First-principles data

We ran HSE06-D3(BJ)//r2SCAN+rVV10 on the reaction O-H* + HfCp2Cl2 → O-Hf(C5H5)Cl2* + CpH (HfCp2Cl2 = dichlorobis(cyclopentadienyl)hafnium) at a full inhibitor layer of bis(dimethylamino)dimethylsilane (bound by SiMe2(NMe2)2 + H* → SiC4H12N* + C2H7N; 2.1 per nm²) on amorphous SiO2 surface with an OH density of 4.1 nm⁻² (1.45 nm² cell) (remark: not checked against measurements; one patch of a glass that a learned potential made; the slab has a lower form) and found that its apparent activation energy relative to the separated reactants is 1.70 eV, its Ea from the adsorbed state is 2.66 eV, its transition-state energy difference between the inhibited and uninhibited surfaces (inhibited − uninhibited, each at its best site) is 1.59 eV, its reaction energy from the separated reactants to the adsorbed products is 1.11 eV and its reaction energy from the separated reactants to the separated products is 0.46 eV.
We ran DD-r2SCAN on a titanium-for-hafnium substitution in baddeleyite-type hafnium dioxide (in its lowest form at each charge) (remark: the supercell may bias an open shell's anisotropy; not checked against measurements) and found that its linear strain dependence of the formation energy under in-plane biaxial tension on (001), defect charge +1, Fermi level pinned at the valence band edge is 102 meV/% and its slope of defect formation energy vs. tensile strain, uniaxial stress along [100], charge +1, Fermi level at the valence band edge is 51 meV/%.
We ran r²SCAN on antipolar orthorhombic ZrO2 (Pbca) with 6.25 cat.% Y, 3.12 cat.% Ce and charge-compensating oxygen vacancies (1.56% of O sites) (stress-free, one quasi-random Zr29Y2CeO63 cell) and found that its smallest of the three pseudocubic lattice parameters is 5.083 Å, its intermediate edge length of the pseudocubic cell is 5.145 Å and its longest pseudocubic axis is 5.287 Å.
We ran r2SCAN+rVV10 on monoclinic (P21/c) HfO2 with Se on 6.25% of the anion sites (stress-free, Hf32O60Se4 cell) and found that its effective number of nearest neighbors of Hf is 6.1, its average first-shell bond length of Hf is 2.128 Å, its effective number of nearest neighbors of O is 3.3, its average first-shell bond length of O is 2.130 Å, its effective number of nearest neighbors of Se is 4.2 and its average first-shell bond length of Se is 2.689 Å.
When the recoil ejection of H from the surface of H-terminated Si(111) (one H per surface Si atom) (kick along the outward normal to the H atom, which has 1 H-Si bond to the surface and is outermost, 1.15 nm² cell at 0 K, one trajectory after a recoil of 3.642 eV) is calculated with r2SCAN molecular dynamics, the force pulling the H atom back toward the surface at 2.16 fs is 2.93 eV/Å, the force pulling the H atom back toward the surface at 5.06 fs is 2.30 eV/Å, the force pulling the H atom back toward the surface at 9.53 fs is 0.73 eV/Å and the force pulling the H atom back toward the surface at 14.91 fs is 0.34 eV/Å.
We ran r²SCAN on an O atom (bonded to 2 Ga and 1 Zn; 3.36 Å from the defect) at interstitial H (charge -1; as H on metal; nearest metals Ga at 1.7 Å, Ga at 2.0 Å, Zn at 2.9 Å, Ga at 2.9 Å and Ga at 3.4 Å) in low-density amorphous InGaZnO4 (5.53 g/cm³) (remark: such values missed their lab check; a learned potential made the glass; usually not the lowest form at this charge; includes a lasting rearrangement of the glass) and found that its C_Q(¹⁷O) is 4.49 MHz and its EFG asymmetry parameter η is 0.22.
We ran B2GP-PLYP-D3(BJ)//ωB97X-D3(BJ) on gaseous GaCl2(StBu) (name: (tert-butanethiolato)dichlorogallium) (remark: not checked against measurements) and found that its VIE is 9.48 eV, its AIE is 9.02 eV, its AEA is 1.42 eV and its VDE of the anion is 2.61 eV.
When a chromium-for-silicon substitution in 4H-carborundum (4H polytype, charge -2, spin 2, on the quasi-cubic site of Si, about C3v symmetry, nucleus: Si with 4 C at 1.83 to 1.92 Å, 3.09 Å from the atom with the most spin, mean of 3 alike) is calculated with HSE, the Voronoi spin population of the atom is 0.029 electrons, the s-projected spin magnetization within the atom's PAW sphere is 0.004 electrons, the p contribution to the site's PAW-sphere spin magnetisation is 0.006 electrons and the d-orbital spin population in the atom's PAW sphere is 0.003 electrons.
When the gas-phase dissociative ionization e⁻ + Ru(iPrCp)2 → Ru(iPrCp)⁺ + iPrCp + 2 e⁻ is calculated with B2GP-PLYP-D3(BJ)//ωB97X-D3(BJ) (remark: not checked against measurements), the thermochemical onset at 0 K is 11.73 eV.
When a free-standing 4.03 nm thick (111) film of Ag (Fm-3m) (17 atomic layers, 300 K, current along [10-1], by projection on atomic spheres) is calculated with r²SCAN, the fraction of the ballistic conductance carried by layer 7 from the top is 5.9 %, the fraction of the ballistic conductance carried by layer 8 from the top is 5.9 % and the fraction of the ballistic conductance carried by layer 9 from the top is 5.9 %.
When a Br atom (bonded to Hf, and to 3 Mo of the surface; one of 2 alike) of intact adsorbed HfBr4 on clean Mo(110) (coverage 0.89 per nm²) is calculated with PBEsol ΔSCF on r2SCAN+rVV10 geometries (remark: not checked against measurements; partly dissociated, with a bond stretched by over 18%), the Br 3d5/2 binding energy shift relative to Br bonded to Hf in gas-phase HfBr4 (work function of the adsorbate-free surface added) is -1.47 eV.
We ran r2SCAN+rVV10 on polar orthorhombic (Pca21) HfO2 with Ti on 12.5% of the cation sites ((111) film at +2% biaxial strain, one quasi-random Hf28Ti4O64 cell, single domain, axis 1 the long one and 3 along the polarization as counted from fluorite) (remark: not checked against measurements) and found that its effective thin-film piezoelectric coefficient d33,f (substrate-clamped, along the surface normal) is -4.30 pm/V.
When a 4-atom Cu cluster on fluorinated α-Al2O3(0001), with 15.3 bridging F per nm² (lowest form found, unreacted with the surface) is calculated with HSE06+D3(BJ)//r2SCAN+rVV10 (remark: the same calculation in r2SCAN+rVV10 missed its lab check), the −E_form per atom of the adsorbed cluster, relative to isolated adatoms (positive = stable) is 1.28 eV, the Eb = (E_slab + n E_atom − E_cluster/slab)/n is 1.51 eV and the E_2 + E_2 − EN (adsorbed clusters, N the total number of atoms) is 1.54 eV.
When a slab model of the orthorhombic Pca21 ZrO2 (111) surface (free-standing, 5 cation layers) (polar axis c, with 2 × (O replaced by NH) on each face per 46 Å² cell) is calculated with r2SCAN+rVV10 (remark: not checked against measurements), the effective coordination number in cation layer 1, counted from the positively polarized surface is 5.6, the effective coordination number in cation layer 2, counted from the positively polarized surface is 6.6, the effective coordination number in cation layer 3, counted from the positively polarized surface is 6.6, the effective coordination number in cation layer 4, counted from the positively polarized surface is 6.6 and the effective coordination number in cation layer 5, counted from the positively polarized surface is 5.9.
We ran HSE06 on r2SCAN+rVV10 geometries on Ba-doped tetragonal (P42/nmc) ZrO2 with Ba on 6.25% of cation sites and compensating vacancies on 3.12% of O sites (stress-free, one quasi-random Zr30Ba2O62 cell) (remark: not checked against measurements; the tetragonal cell is distorted, and is tetragonal only on average) and found that its calculated band gap (counting any defect levels) is 5.32 eV.
When tetrakis(ethylmethylamido)hafnium adsorbed on a full inhibitor layer of 3-hexyne (bound by hexyne → C6H9* + ½ H2; 3.4 per nm²) on clean W(110) (1.48 nm² cell) is calculated with r2SCAN+rVV10, the d_min(H_molecule–H_inhibitor) is 2.15 Å, the Hf height of the precursor above the pristine layer's top heavy atom is 3.6 Å and the total Bader charge of the adsorbed molecule is 0.01 e.
When an adlayer of dmbd on Ru(0001) (1.02 nm² cell, dmbd: 2,3-dimethylbutadiene) is calculated with r2SCAN+rVV10//rev-vdW-DF2 (remark: not checked against measurements), the E_ads per adsorbate at 1.0 nm⁻² (average, negative = bound) is -2.95 eV, the E_ads per adsorbate at 2.0 nm⁻² (average, negative = bound) is -2.68 eV and the E_ads per adsorbate at 2.9 nm⁻² (average, negative = bound) is -2.30 eV.
When epsilon-dititanium nitride (P42/mnm, no. 136) (r2SCAN structure) is calculated with HSE06 + Boltzmann transport with a constant mean free path (remark: the same calculation in r2SCAN missed its lab check; so anisotropic that a polycrystal's value can lie far from the mean), the apparent carrier concentration from the magnitude of the mean Hall coefficient at 295 K is 2.35 ×10²² cm⁻³ and the Hall mobility per nm of mean free path at 295 K is 2.05 cm2/V·s.
We ran RPBE//rev-vdW-DF2 on Ir(111): Zn(C2H5)(acac)* -> Zn(C2H5)* + acac* (acac: acetylacetonate) and found that its activation energy from the adsorbed reactant is 0.04 eV and its TS energy vs. gas-phase reactant is 0.00 eV.
We ran r2SCAN with HSE06 band edges on interstitial Mo in InAl7N8 (Cm) (an ordered alloy) (remark: a lower state may be missing; less sure for a partly filled d or f shell; the host's gap may be too narrow) and found that its (1+/0) donor level above the valence band is 4.04 eV and its (1+/0) donor level below the conduction band is 0.49 eV.
When the reaction [CH3O]* + Mo(NtBu)2(NMe2)2 → NMe2* + [CH3O]Mo(NtBu)2(NMe2) (Mo(NtBu)2(NMe2)2 = bis(tert-butylimido)bis(dimethylamido)molybdenum) at a full inhibitor layer of trimethoxy(propyl)silane (bound by Si(nPr)(OMe)3 → SiC5H13O2* + CH3O*; 1.7 per nm²), less one molecule per cell, on bare TiN(100) (1.78 nm² cell) is calculated with r2SCAN+rVV10 (remark: not checked against measurements; the separated products may be too high), the reaction energy from the separated reactants to the separated products is 0.40 eV.
When one CO2 molecule in non-crystalline SiCN hydrogenated to 39 at.% H (cell formula Si36N22C28H54) is calculated with r2SCAN on r2SCAN+rVV10 geometries (remark: not checked against measurements; the glass is a bond-switching model; for the intact gas, which may also react with the glass), the dissolution energy at the most favourable site (referenced to the free gas, negative for binding, 5-cell median) is -0.18 eV.
When the reactant complex of the gas-phase reaction Si(CH3)2(N(CH3)2)2 + Si(O)(OSiH3)2 → Si(CH3)2(N(CH3)2)(OSi(OSiH3)2(N(CH3)2)) (singlet; second reactant: a molecular model of a silanone, which is an Si=O; surface modeled: silica) is calculated with r2SCAN-D4//ωB97X-D3(BJ) (remark: not checked against measurements), the relative enthalpy at 298 K (vs. separated reactants) is -178.3 kJ/mol.
We ran r2SCAN with HSE06 band edges on interstitial hydrogen in wurtzite aluminium nitride and found that its q_max (stable charge states) is 1 e and its lowest stable charge state q is -1 e.